r²SCAN gives orthorhombic In3Nb2HfTi6 (Cmmm) ((001)-plane biaxial strain: +1.2%) a frequency of the lowest Γ-point optical mode (negative values denote imaginary frequencies) of 31.38 cm⁻¹.
r²SCAN gives hexagonal Ni2Pt3Ba (P6/mmm) a frequency of the lowest Γ-point optical mode (negative values denote imaginary frequencies) of 85.98 cm⁻¹.